{"compound": "gas-phase dissociative ionization e⁻ + VCl3(OtBu) → VCl3 + OtBu⁺ (rearranged) + 2 e⁻", "method": "ωB97M-V//ωB97X-D3(BJ)", "remark": "not checked against measurements", "reaction threshold energy from thermochemistry at 0 K [eV]": 9.09}
{"compound": "Cl⁻ + ZrCl2(O2CH)⁺ ion-pair channel of gas-phase ZrCl3(O2CH) under electron impact", "method": "CCSD(T)//ωB97X-D3(BJ)", "remark": "not checked against measurements", "reaction threshold energy from thermochemistry at 0 K [eV]": 8.25}
{"compound": "the gas-phase dissociative ionization e⁻ + PtCl2(PMe3) → PtCl(PMe3)⁺ + Cl + 2 e⁻", "method": "B2GP-PLYP-D3(BJ)//ωB97X-D3(BJ)", "remark": "not checked against measurements", "reaction threshold energy from thermochemistry at 0 K [eV]": 10.96}
{"compound": "the gas-phase ion-pair formation e⁻ + Nb(O)HEt2 → Nb(O)HEt⁻ (rearranged) + C2H5⁺ + e⁻", "method": "PBE0-D3(BJ)//ωB97X-D3(BJ)", "remark": "not checked against measurements", "reaction threshold energy from thermochemistry at 0 K [eV]": 9.92}
{"compound": "gas-phase dissociative ionization e⁻ + Cu(acac)(NMe3) → Cu(NMe3)⁺ + acac + 2 e⁻", "system": "acac: acetylacetonato", "method": "B2GP-PLYP-D3(BJ)//ωB97X-D3(BJ)", "remark": "not checked against measurements", "reaction threshold energy from thermochemistry at 0 K [eV]": 9.78}
{"compound": "gas-phase dissociative ionization e⁻ + HfI(NMe2) → HfI + NMe2⁺ (rearranged) + 2 e⁻", "method": "ωB97M-V//ωB97X-D3(BJ)", "remark": "not checked against measurements", "reaction threshold energy from thermochemistry at 0 K [eV]": 9.87}
{"compound": "gas-phase dissociative ionization e⁻ + Mo(CO)4(py) → Mo(CO)3(py) + CO⁺ + 2 e⁻", "system": "py: pyridine", "method": "PBE0-D3(BJ)//ωB97X-D3(BJ)", "remark": "not checked against measurements", "reaction threshold energy from thermochemistry at 0 K [eV]": 15.62}
{"compound": "gas-phase dissociative electron attachment e⁻ + Fe(C6H6)(C4H6) → Fe(C6H6)⁻ + 1,3-C4H6", "system": "ligand: butadiene", "method": "r²SCAN-D4//ωB97X-D3(BJ)", "remark": "not checked against measurements; the double hybrid and the other functionals disagree; a ground state's spin is unsure", "reaction threshold energy from thermochemistry at 0 K [eV]": 2.11}
{"compound": "ion-pair process e⁻ + TeH(NiPr2)(g) → TeH⁻(g) + NiPr2⁺(g, rearranged) + e⁻", "method": "B2GP-PLYP-D3(BJ)//ωB97X-D3(BJ)", "remark": "not checked against measurements", "reaction threshold energy from thermochemistry at 0 K [eV]": 4.29}
{"compound": "H⁻ + BH(NiPr2)⁺ ion-pair channel of gas-phase BH2(NiPr2) under electron impact", "method": "r²SCAN-D4//ωB97X-D3(BJ)", "remark": "not checked against measurements", "reaction threshold energy from thermochemistry at 0 K [eV]": 9.52}
{"compound": "the gas-phase ion-pair formation e⁻ + Sc(NH2)(OEt)2 → Sc(NH2)(OEt)⁺ + OEt⁻ + e⁻", "method": "CCSD(T)//ωB97X-D3(BJ)", "remark": "not checked against measurements", "reaction threshold energy from thermochemistry at 0 K [eV]": 9.25}
{"compound": "gas-phase dissociative ionization e⁻ + Hf(OMe)4(py) → Hf(OMe)4 + pyridine⁺ + 2 e⁻", "system": "py: pyridine", "method": "B2GP-PLYP-D3(BJ)//ωB97X-D3(BJ)", "remark": "not checked against measurements", "reaction threshold energy from thermochemistry at 0 K [eV]": 9.85}
{"compound": "gas-phase dissociative ionization e⁻ + VEt3(OH) → VEt3⁺ (rearranged) + OH + 2 e⁻", "method": "PBE0-D3(BJ)//ωB97X-D3(BJ)", "remark": "not checked against measurements", "reaction threshold energy from thermochemistry at 0 K [eV]": 10.46}
{"compound": "process e⁻ + TaF4(NCO) → TaF4 + NCO⁻ (dissociative attachment, gas phase)", "method": "CCSD(T)//ωB97X-D3(BJ)", "remark": "not checked against measurements", "reaction threshold energy from thermochemistry at 0 K [eV]": 1.01}
{"compound": "gas-phase ion-pair formation e⁻ + Hf(SiCl3)(NMe2)3 → Hf(NMe2)3⁺ + SiCl3⁻ + e⁻", "method": "ωB97M-V//ωB97X-D3(BJ)", "remark": "not checked against measurements", "reaction threshold energy from thermochemistry at 0 K [eV]": 5.87}
{"compound": "electron-induced heterolysis Fe(CO)3(PF3) → Fe(CO)3⁺ + PF3⁻ in the gas phase", "method": "ωB97M-V//ωB97X-D3(BJ)", "remark": "not checked against measurements; far from the other functionals; a ground state's spin is unsure", "reaction threshold energy from thermochemistry at 0 K [eV]": 8.28}
{"compound": "gas-phase dissociative electron attachment e⁻ + Mg(NHMe)(NEtMe) → Mg(NEtMe)⁻ + NHMe", "method": "ωB97M-V//ωB97X-D3(BJ)", "remark": "not checked against measurements", "reaction threshold energy from thermochemistry at 0 K [eV]": 2.09}
{"compound": "Cl⁻ loss from gaseous YCl3(py) upon electron attachment to leave YCl2(py)", "system": "py: pyridine", "method": "B2GP-PLYP-D3(BJ)//ωB97X-D3(BJ)", "remark": "not checked against measurements", "reaction threshold energy from thermochemistry at 0 K [eV]": 1.78}
{"compound": "gas-phase dissociative electron attachment e⁻ + MnEt(CO)5 → MnEt(CO)4⁻ (rearranged) + CO", "method": "B2GP-PLYP-D3(BJ)//ωB97X-D3(BJ)", "remark": "not checked against measurements", "reaction threshold energy from thermochemistry at 0 K [eV]": -0.90}
{"compound": "gas-phase dissociative ionization e⁻ + Cu(nacnac)(C2H4) → Cu(nacnac)⁺ + C2H4 + 2 e⁻", "system": "nacnac: N,N'-dimethyl-2,4-pentanediiminato", "method": "r²SCAN-D4//ωB97X-D3(BJ)", "remark": "not checked against measurements", "reaction threshold energy from thermochemistry at 0 K [eV]": 8.36}
{"compound": "the gas-phase ion-pair formation e⁻ + MnCp(CO)(CNMe) → Mn(CO)(CNMe)⁺ + Cp⁻ + e⁻", "system": "CNMe: methyl isocyanide", "method": "PBE0-D3(BJ)//ωB97X-D3(BJ)", "remark": "not checked against measurements; a ground state's spin is unsure", "reaction threshold energy from thermochemistry at 0 K [eV]": 7.07}
{"compound": "the gas-phase dissociative electron attachment e⁻ + SiEt4 → SiEt3 + C2H5⁻", "method": "CCSD(T)//ωB97X-D3(BJ)", "remark": "not checked against measurements", "reaction threshold energy from thermochemistry at 0 K [eV]": 4.01}
{"compound": "gas-phase dissociative ionization e⁻ + MoO2Cl(NMe2) → MoO2(NMe2)⁺ + Cl + 2 e⁻", "method": "CCSD(T)//ωB97X-D3(BJ)", "remark": "not checked against measurements; some of this molecule's thresholds have a large triples correction", "reaction threshold energy from thermochemistry at 0 K [eV]": 12.23}
{"compound": "the gas-phase dissociative electron attachment e⁻ + WCl5(py) → WCl5⁻ + pyridine", "system": "py: pyridine", "method": "B2GP-PLYP-D3(BJ)//ωB97X-D3(BJ)", "remark": "not checked against measurements", "reaction threshold energy from thermochemistry at 0 K [eV]": -1.82}